Simulation summary

SiO2 (amorphous, free surface OH: 1.4 nm⁻²), etch step (*O)3Si(OH) + HF(g) + HF(g) → (*O)2SiF(OH) + *OH + HF(g) (HF breaking the Si-O back bond, with a second HF as the proton's relay), reaction site: Si, initial bonds to O: 1.62, 1.63, 1.65 and 1.66 Å, bond broken: 1.66 Å, cell area: 1.45 nm²
functional: r2SCAN+rVV10
remark: this method missed its lab check on barriers; a higher saddle may lie on the way; one patch of a glass that a learned potential made; one site of one small amorphous model; the surface is metastable, as it has a lower form
transition-state energy (relative to the separated reactants): -0.42 eV
reverse barrier (from the adsorbed products): 2.19 eV

Si(CH3)2(OC(CH3)(CHC(CH3)(O)))* → Si(CH3)(OC(CH3)(CHC(CH3)(O)))* + CH3* on the Ni(111) surface
functional: harmonic transition-state theory on optB88-vdW//rev-vdW-DF2
remark: the same calculation in rev-vdW-DF2 missed its lab check on barriers
log10 of the forward rate constant in s⁻¹ (200 °C): 7.3
log10 of the forward rate constant in s⁻¹ (300 °C): 8.2
log10 of the forward rate constant in s⁻¹ (400 °C): 8.8
log10 of the backward rate constant in s⁻¹ (300 °C, per site at unit coverages): 7.3

gaseous tetraisopropoxohafnium (Hf(OiPr)4), C atom (bonded to 3 H and C; one of 8 alike), isolated gas-phase molecule
functional: r2SCAN ΔSCF on r2SCAN+rVV10 geometries
remark: its lab check passed, but lacked some of these elements
core-level C 1s binding energy (from the vacuum level, calibrated to one measured line): 290.17 eV
core-level C 1s binding-energy shift (relative to C bonded to 4 H in gaseous CH4): -0.68 eV
initial-state part of the C 1s shift (relative to C bonded to 4 H in gaseous CH4): 0.12 eV
final-state (screening) part of the C 1s shift (relative to C bonded to 4 H in gaseous CH4): -0.80 eV

diamond cubic Si (Fd-3m), vacancy of Si, net spin 0 μB at charge +2 and 1 μB at charge +1
functional: HISS
remark: may be wrong, to judge by measurements; such values missed their lab check
relaxation energy (charge +2, from the geometry of charge +1): 0.10 eV
Huang Rhys factor (charge +2, from the geometry of charge +1): 4.7
effective phonon energy (charge +2, along the +2/+1 configuration coordinate): 22 meV
relaxation energy (charge +1, from the geometry of charge +2): 0.10 eV
Huang Rhys factor (charge +1, from the geometry of charge +2): 4.6
effective phonon energy (charge +1, along the +2/+1 configuration coordinate): 22 meV

isolated Pt atom on suspended defect-free single-layer h-BN, strained 6% biaxially in tension, TS for passing through the sheet
functional: r2SCAN+rVV10
distance from the sheet's mid-plane: 1.23 Å
Bader charge of Pt: -0.16 e
Hirshfeld moment of Pt: 0.00 μB
net spin moment: 0 μB
shortest Pt-B distance: 1.98 Å
shortest Pt-N distance: 2.06 Å

CH3NH2* → CH3* + NH2* on the Mo/N-terminated β-Mo2N(001) surface
functional: harmonic transition-state theory on rev-vdW-DF2
remark: this method missed its lab check on barriers
log10 of the forward rate constant in s⁻¹ (200 °C): -7.4
log10 of the forward rate constant in s⁻¹ (300 °C): -3.7
log10 of the forward rate constant in s⁻¹ (400 °C): -1.1
log10 of the backward rate constant in s⁻¹ (300 °C, per site at unit coverages): -8.5
log10 of the reaction probability per collision from the gas (300 °C): -8.2

D022 TaNi3 (No. 139)
functional: HSE06
remark: not checked against measurements
product ρλ of resistivity and mean free path (constant mean free path, along a): 11.8 ×10⁻¹⁶ Ω m²
product ρλ of resistivity and mean free path (constant mean free path, along c): 18.4 ×10⁻¹⁶ Ω m²
product ρλ of resistivity and mean free path (constant mean free path, averaged over directions): 13.4 ×10⁻¹⁶ Ω m²

InGaZnO4 (amorphous), O atom (neighbours Ga at 1.88 Å (which has 4 O), Zn at 2.06 Å (6 O), Ga at 2.15 Å (5 O), In at 2.18 Å (5 O)), quenched structure 7, no defects, broadening of 1 eV, energy axis shifted so the ZnO peak matches experiment
functional: r2SCAN with half a core hole
remark: not checked against measurements; a learned potential made the glass
peak cross-section of the O K-edge absorption (1st of 5 peaks): 1.12 Mb
peak cross-section of the O K-edge absorption (2nd of 5 peaks): 0.84 Mb
peak cross-section of the O K-edge absorption (3rd of 5 peaks): 0.82 Mb
peak cross-section of the O K-edge absorption (4th of 5 peaks): 0.79 Mb
peak cross-section of the O K-edge absorption (5th of 5 peaks): 0.41 Mb

the gas-phase dissociative electron attachment e⁻ + TiF2Cl2 → TiF2Cl + Cl⁻
functional: ωB97M-V//ωB97X-D3(BJ)
remark: not checked against measurements
thermochemical threshold energy at 0 K: 0.18 eV

1e⁻/1H⁺ reduction of [MoO(OH)2(H2O)3]⁺(aq) to [Mo(OH)3(H2O)3]⁺(aq)
functional: ωB97M-V/C-PCM//B3LYP-D4 with no outer waters
remark: the same calculation in ωB97M-V/SMD missed its lab check
standard reduction potential vs SHE: -0.09 V

amorphous Si3N4 with 4.3 NH2 and 4.3 NH per nm², reaction hexyne → C6H10* (in which the surface's Si-N bond parts; hexyne = 3-hexyne), 1.16 nm² cell
functional: r2SCAN+rVV10
remark: one patch of a glass that a learned potential made; the reference surface relaxed to a lower form; the slab has a lower form; the surface rearranged as it relaxed
Bader charge of the reacting Si atom at the transition state: 3.12 e
Bader charge of the reacting N atom at the transition state: -1.83 e

MoO2Cl2 on clean anatase TiO2(101), non-dissociative adsorption, θ = 0.86 nm⁻²
functional: HSE06-D3//r2SCAN+rVV10
remark: not checked against measurements; partly dissociated, with a bond stretched by over 18%
adsorption energy (negative if bound): -1.86 eV

wurtzite ZnO, substitutional Sn impurity at the Zn site (Sn_Zn), defect charge +2, conc. 1E20 cm-3, w/o free-carrier scattering, directional avg.
functional: HSE06 (partly with r2SCAN force constants) + T-matrix and Boltzmann transport
remark: the same calculation in r2SCAN missed its lab check on dopants that give free carriers; the defect's scattering is probably a little low; the change in the bonds probably reaches beyond the atoms calculated
lattice thermal conductivity at 300 K (free paths limited by boundaries to 20 nm): 9.07 W/(m K)
lattice thermal conductivity at 300 K (free paths limited by boundaries to 100 nm): 16.5 W/(m K)
lattice thermal conductivity at 300 K (free paths limited by boundaries to 1000 nm): 26.8 W/(m K)

gaseous SBr, name: sulfur monobromide
functional: B2GP-PLYP-D3(BJ)//ωB97X-D3(BJ)
adiabatic ionization energy: 9.29 eV

diamond-cubic Ge, interstitial F atom paired with a lattice vacancy (F_i–V_Ge), at the measured lattice, charge -2, spin 1/2, about C1 symmetry, nucleus: Ge with 4 Ge at 2.45 to 2.49 Å, 7.57 Å from the atom with the most spin
functional: HSE06
remark: probably depends on the cell's size; sensitive to the k-mesh
net spin on the atom (in its Voronoi cell): 0.032 electrons
net s spin on the atom (in its PAW sphere): 0.003 electrons
net p spin on the atom (in its PAW sphere): 0.016 electrons
net d spin on the atom (in its PAW sphere): 0.001 electrons

hydroxylated monoclinic ZrO2(-111), with 4.5 bridging OH per nm², carrying the product of O-H* + RuCp2 → O-Ru(C5H5)* + CpH, reaction Ru(C5H5)* + H2 → RuH(C5H5)* + H* (with that H on an atom that held the fragment), 1.33 nm² supercell
functional: r2SCAN+rVV10
remark: not checked against measurements; a lower path may exist; the precursor's own reaction is doubtful
activation barrier (from the adsorbed state): 0.91 eV
transition-state energy (relative to the separated reactants): 0.83 eV

H interstitial near the interface of coherent Si0.5Ge0.5 on Si(001), Δz = 1.4 Å into Si from interface 1, 2 Si bonded in the +1 state, 1 Si in the -1 state
functional: HISS
remark: one site in one model; the same calculation in HSE06 missed its lab check
effective correlation energy U (charge 0): -0.47 eV

cubic Al3Li (No. 221), vacancy on the Li sublattice (V_Li)
functional: r2SCAN + dilute-defect thermodynamics
remark: this method missed its lab check on diffusion in compounds
effective (Arrhenius) formation energy at 300 °C (stoichiometric crystal): 0.62 eV
effective (Arrhenius) formation energy at 300 °C (0.2 at.% excess Al): 0.54 eV
effective (Arrhenius) formation energy at 300 °C (0.2 at.% excess Li): 0.71 eV

OSiO on Al-terminated gamma-TiAl(110)
functional: optB88-vdW//rev-vdW-DF2
remark: the same calculation in rev-vdW-DF2 missed its lab check
formation energy (against H2O(g), SiH4(g) and H2(g)): -3.60 eV

insertion reaction RhH(CO)4 + SiH2 → Rh(SiH3)(CO)4 in the gas phase
functional: transition-state theory with Eckart tunneling on PBE0-D3(BJ)//ωB97X-D3(BJ)
remark: the same calculation in ωB97M-V missed its lab check on rates; a lower saddle may exist; overstated, as the saddle lies below the reactants; may be far slower at low pressure
log10 of the rate constant in cm³ molecule⁻¹ s⁻¹ (100 °C, high-pressure limit): -9.4
log10 of the rate constant in cm³ molecule⁻¹ s⁻¹ (200 °C, high-pressure limit): -9.3
log10 of the rate constant in cm³ molecule⁻¹ s⁻¹ (300 °C, high-pressure limit): -9.3
log10 of the rate constant in cm³ molecule⁻¹ s⁻¹ (400 °C, high-pressure limit): -9.4

gas-phase reaction [B(NHMe)3]2 → 2 B(NHMe)3
functional: CCSD(T)//PBE0-D3(BJ)
remark: not checked against measurements; the dimer is a loose pair
dissociation enthalpy at 298 K: 17.3 kJ/mol

isolated slab with 8 metal-atom layers built from bulk ferroelectric Pca21 Hf0.5Zr0.5O2 in the (110) orientation, polar c axis, alternating Hf and Zr planes, 3 O adsorbed as peroxide on each surface per 37 Å² cell
functional: r2SCAN+rVV10
remark: not checked against measurements
spacing between cation layers 1 and 2 (counted from the face with the higher vacuum level): 1.669 Å
spacing between cation layers 2 and 3 (counted from the face with the higher vacuum level): 2.014 Å
spacing between cation layers 3 and 4 (counted from the face with the higher vacuum level): 1.611 Å
spacing between cation layers 4 and 5 (counted from the face with the higher vacuum level): 2.038 Å
spacing between cation layers 5 and 6 (counted from the face with the higher vacuum level): 1.601 Å
spacing between cation layers 6 and 7 (counted from the face with the higher vacuum level): 2.015 Å

cubic Cu (No. 225), freestanding [100]-oriented nanowire, 1.68 nm in diameter,, 69 atoms per unit cell
functional: r²SCAN
remark: not checked against measurements
excess energy over the bulk crystal (0 K): 0.319 eV/atom
excess energy per nominal surface area (0 K): 1.88 J/m²

clean gold (111) surface, ordered monolayer of the thiol C12H26S (R-SH → RS* + ½ H2, R = dodecyl), molecular coverage 3.92 nm⁻², 2 per periodic cell
functional: rev-vdW-DF2
remark: without the metal adatoms that real thiolates bind; without the herringbone reconstruction
number of gauche bonds in the tails: 0 per cell
mean number of bonds to the surface: 2 per molecule
mean bond length from the molecule's S to the surface's Au: 2.48 Å